DFT results

Crystal; System; Theory; Remark; Energy of the crystal that it was cut from relative to the bulk monoclinic (P21/c) phase [meV per cation]
unsupported (112) nanosheet comprising 8 cationic layers of t-Hf0.5Zr0.5O2 (P42/nmc); indexed on a 3.6 × 3.6 × 5.2 Å cell, Hf and Zr in alternate planes, in-plane lattice relaxed, with areas as cut, bare; r²SCAN on r²SCAN+rVV10 geometries; not checked against measurements; 114.1
Pca2_1 ZrO2 (001) slab in vacuum (4 cation layers); polar direction c, O → 2 F exchanges at a density of 2 per 27 Å² per surface, face signs follow the as-cut polarization; LDA on r²SCAN+rVV10 geometries; not checked against measurements; 40.1
(111) slab in vacuum with 5 cation layers cleaved from bulk cubic HfO2 (space group P-43m); NH groups replacing surface oxygen one for one, 2 per 44 Å² on each face; r²SCAN+rVV10; not checked against measurements; 152.1